Calculations on Mg4 Mn1 O5 in R-3m, rhombohedral with PBEsol+U yield a maximum atom-resolved spin moment of 4.642 μ_B.